DFT results

Cd2SeTe(11-20) surface (space group P3m1), 4.5-Å-thick slab by PBE → ionization potential 5.7 eV
GeSb2SeTe3 (space group Cm) by rev-vdW-DF2 → lattice parameter a 27.24 Å, b 4.221 Å, lattice parameter c 7.303 Å, ρ 6.176 g cm⁻³, ⟨d_NN⟩ 2.923 Å, ∠(a, c) of the conventional cell 95.03 degrees
MgZn2O3 (space group P3m1), Cu substituting for Zn (site 1 of 2), 1 in 8 by PBE+U+D3 → total magnetic moment per cell 1 μ_B, largest atomic spin magnetic moment 0.561 μ_B
CoMo2S4(100) surface (space group C2/m), 11.3-Å-thick slab by PBE → surface energy γ 2.3 J m⁻²
HfNbTi2O8 (space group P422) by PBEsol → total magnetic moment per atom 0.1 μB/atom
Au6Pt6WMo3 (space group I4mm) by r2SCAN (remark: doubtful: it includes the strain energy of another functional's geometry) → ΔE_mix vs. P4mm Mo2Pt3Au3 and P4mm W2Pt3Au3 -80.13 meV atom⁻¹
B1 yttrium monoantimonide, Ti_{Y}, 1 in every 16 substituted by PET-MAD-S 1.6 (machine-learned potential) → substitutional energy 2.5 eV
Ru2NbTi(110) surface (space group P4/mmm), 6.5-Å-thick slab by PBE → surface energy γ 2.3 J m⁻²
Hf3S4Se2 (space group C2/m) by PBE+D3(BJ) (remark: without LO-TO splitting) → highest Γ-point phonon frequency 313 cm-1
Ag2NaKSe2 (space group Cm) by SevenNet-0 (machine-learned potential) (remark: doubtful: the cell and its end members may not have kept one structure) → ΔE_mix vs. C2/m KAg3Se2 and C2/m KNa3Se2 -19.32 meV atom⁻¹
MoWSe4 (space group P-3m1), Sb substituting for Mo, 25% Sb by optB86b-vdW → calculated ε(lowest unoccupied) − ε(highest occupied) 0.000 eV
Mo2WNb2(100) surface (space group C2/m), 19.5-Å-thick slab by PBEsol → average DOS within approximately ±0.2 eV of the Fermi level 0.625 states/eV per atom
silicon(IV) sulfide(001) surface (space group Pa-3), 5.7-Å-thick slab by HSE06 (remark: doubtful: the cells may differ in a second way, such as a distortion that only some of them made, so their differences needn't come from the stated change) → electron affinity 4.9 eV
4H-cadmium(II) iodide, two-dimensional structure, 2 layers thick by r²SCAN+rVV10 → ionization potential 6.6 eV
tantalum(V) oxide(010) surface (space group Cmmm), 19.7-Å-thick slab by BLYP → electron affinity 4.3 eV; vs observed: Ta2O5 (phase not stated): electron affinity = 3.2 eV
TiAgTlCsF6 (space group F-43m) by PBE → calculated bandgap energy 0.0 eV
Sn2S3Se (space group C2/m), two-dimensional structure, 2 layers thick by r²SCAN+D3(BJ) → ⟨d_NN⟩ 2.584 Å, height difference Δz between the highest and lowest atoms 9.369 Å, average interlayer distance d 6.074 Å
In3ScTe4, (100)-oriented slab, ~8 Å thick by LDA → electron affinity 4.7 eV
HfScSi(11-20) surface (space group P63/mmc), 9.3-Å-thick slab by RPBE (remark: doubtful: it includes the strain energy of another functional's geometry) → surface energy γ 1.0 J m⁻²
SnGeSe4 (space group P2/m), two-dimensional structure, 4 layers thick by PBE+D3(BJ) → cleavage energy 0.4 J m⁻²
GeSi3 (space group C2/m) by r2SCAN (remark: doubtful: it includes the strain energy of another functional's geometry) → ΔH_f 0.0 eV/atom
Al3InCu2 (space group Fmm2) by PET-OMat-S (machine-learned potential) (remark: without LO-TO splitting) → highest Γ-point phonon frequency 273 cm-1
ζ-Nb4C3 by PBEsol → lattice parameter a 3.123 Å, lattice parameter c 30.42 Å; vs observed: a = 3.14, c = 30.1 Å (laitakarite type)
Mg2CdZn3O6 (space group Cm) by PBEsol (remark: doubtful) → average high-frequency dielectric constant 4.438, directionally averaged long-wavelength refractive index 2.107
In2Ga3PAs4 (space group R3m), (11-20) surface, 4.1 Å film by r2SCAN → calculated bandgap energy 1.9 eV
strontium gallium tantalate (space group I4/m), N_{O} (4-fold site), 1 in every 18 substituted by SevenNet-l3i5 (machine-learned potential) → substitutional energy 4.9 eV
TaMoN2 (space group P-3m1), (10-10) surface, 9.9 Å film by r2SCAN (remark: doubtful: it includes the strain energy of another functional's geometry) → surface energy γ 2.1 J m⁻²
PdPtTe4 (space group P-3m1), Br_{Te} (next to 3 Pt), 1 in every 16 substituted by PET-OMAD-S (machine-learned potential) → substitutional energy 0.4 eV
YGa3N4 (space group P-43m), Cd_{Y}, 1 in every 4 substituted by rVV10 (remark: doubtful: it includes the strain energy of another functional's geometry) → substitutional energy 4.7 eV
In4GaAs5 (space group Imm2), (100) surface, 8.6 Å film by PBE → ionization potential 4.9 eV
Ga3In3P3SbAs2 (space group Cm) by PET-OMAD-S (machine-learned potential) → volume per atom 25 Å³ per atom
K2Na2H3Cl (space group I4/mmm) by PBE → hole effective mass (harmonic mean over directions) 1.162 m_0